First-principles data

4H-silicon carbide, fluorine–magnesium defect pair (F<sub>C</sub>–Mg<sub>Si</sub>), 4H polytype, charge 0, spin 1/2, on the hexagonal site of C and the quasi-cubic site of Si, about C1 symmetry, nucleus: Si with 4 C at 1.87 to 1.90 Å, 3.11 Å from the atom with the most spin | PBEsol on HSE06 geometries (remark: this charge is never the stable one) | Voronoi atomic spin population ρ 0.011 electrons
gallium arsenide, sulfur–vacancy defect pair (S<sub>As</sub>–Va<sub>Ga</sub>), charge -1, spin 1/2, about Cs symmetry, nucleus: Ga with 4 As at 2.44 to 2.47 Å, 2.44 Å from the atom with the most spin, mean of 2 alike | r2SCAN on HSE06 geometries | Voronoi atomic spin population ρ 0.006 electrons
HfSiO4 (I41/amd), B on Si's site next to Ti on Hf's site, charge 0, spin 1/2, about Cs symmetry, nucleus: Hf with 8 O at 2.09 to 2.31 Å, 2.31 Å from the atom with the most spin | HSE06 (remark: a lower, rearranged state exists) | Voronoi atomic spin population ρ -0.009 electrons | l = 1 component of the spin population in the atom's PAW sphere -0.001 electrons | d contribution to the site's PAW-sphere spin magnetisation -0.009 electrons
silicon, gold–manganese defect pair (Au<sub>Si</sub>–Mn<sub>i</sub>), charge +1, spin 3/2, about C3v symmetry, nucleus: Si with 4 Si at 2.33 to 2.36 Å, 6.01 Å from the atom with the most spin, mean of 3 alike | r2SCAN on HSE06 geometries (remark: may be spin-contaminated; sensitive to the k-mesh) | Voronoi atomic spin population ρ -0.021 electrons
indium phosphide, phosphorus on the indium site (P<sub>In</sub>), charge +1, spin 1/2, about C3v symmetry, nucleus: P with 4 P at 2.28 to 2.61 Å, part of the defect, 2.61 Å from the atom with the most spin | DD-PBE0 on HSE06 geometries (remark: its structure isn't quite that of the measured centre) | Voronoi atomic spin population ρ 0.149 electrons
m-hafnium oxide, lutetium–titanium defect pair (Lu<sub>Hf</sub>–Ti<sub>Hf</sub>), charge 0, spin 1/2, about C1 symmetry, nucleus: Lu with 7 O at 2.14 to 2.33 Å, part of the defect, 3.91 Å from the atom with the most spin | DD-PBE0 on HSE06 geometries | Voronoi atomic spin population ρ 0.000 electrons
germanium, substitutional cadmium dopant (Cd<sub>Ge</sub>), at the measured lattice, charge -1, spin 1/2, about Cs symmetry, nucleus: Ge with 4 Ge at 2.44 to 2.46 Å, 6.25 Å from the atom with the most spin, mean of 2 alike | PBEsol on HSE06 geometries (remark: probably depends on the cell's size; sensitive to the k-mesh) | Voronoi atomic spin population ρ 0.024 electrons
monoclinic ZrO2 (P21/c), Te on O's site, charge +1, spin 1/2, on the O site with 3 Zr at a mean 2.09 Å, about C1 symmetry, nucleus: Zr with 6 O at 2.04 to 2.31 Å and 1 Te at 2.71 Å, 2.71 Å from the atom with the most spin | DD-PBE0 on HSE06 geometries (remark: this charge is never the stable one) | Voronoi atomic spin population ρ 0.125 electrons
hexagonal lanthanum oxide, substitutional silicon impurity at the lanthanum site (Si<sub>La</sub>), charge 0, spin 1/2, about Cs symmetry, nucleus: La with 7 O at 2.37 to 2.84 Å, 3.92 Å from the atom with the most spin | DD-PBE0 on HSE06 geometries (remark: this charge is never the stable one; probably depends on the cell's size) | Voronoi atomic spin population ρ 0.045 electrons
cubic yttrium oxide, aluminum–nitrogen defect pair (Al<sub>Y</sub>–N<sub>O</sub>), charge +2, spin 1/2, on the Y site with 6 O at a mean 2.28 Å, about C1 symmetry, nucleus: Al with 3 O at 1.78 to 1.81 Å and 1 N at 1.92 Å, part of the defect, 1.92 Å from the atom with the most spin | DD-PBE0 on HSE06 geometries | Voronoi atomic spin population ρ 0.000 electrons
cubic diamond (C), Mn substitutional, charge +1, spin 1, about C3v symmetry, nucleus: C with 4 C at 1.54 to 1.55 Å, 2.97 Å from the atom with the most spin, mean of 12 alike | r2SCAN on HSE06 geometries | Voronoi atomic spin population ρ -0.002 electrons
beta-silicon nitride, carbon–hafnium defect pair (C<sub>Si</sub>–Hf<sub>Si</sub>), charge -3, spin 1/2, about C1 symmetry, nucleus: Si with 4 N at 1.77 to 1.91 Å and 1 C at 1.93 Å, 1.93 Å from the atom with the most spin | DD-PBE0 on HSE06 geometries | Voronoi atomic spin population ρ 0.012 electrons
HZO (Pc), aluminum–tungsten defect pair (Al<sub>Hf</sub>–W<sub>Hf</sub>), polar orthorhombic phase, Hf and Zr in alternate (001) planes, charge 0, spin 1/2, about C1 symmetry, nucleus: W with 7 O at 1.89 to 2.29 Å, part of the defect and with the most spin | PBEsol on HSE06 geometries | Voronoi atomic spin population ρ 0.678 electrons
gallium phosphide, sulfur–vacancy defect pair (S<sub>P</sub>–Va<sub>Ga</sub>), charge 0, spin 1, about C3v symmetry, nucleus: P with 3 Ga at 2.34 to 2.36 Å, with the most spin, mean of 3 alike | HSE06 | Voronoi atomic spin population ρ 0.463 electrons | atomic s spin population ρ<sub>s</sub> (PAW sphere) 0.027 electrons | l = 1 component of the spin population in the atom's PAW sphere 0.247 electrons | d contribution to the site's PAW-sphere spin magnetisation -0.001 electrons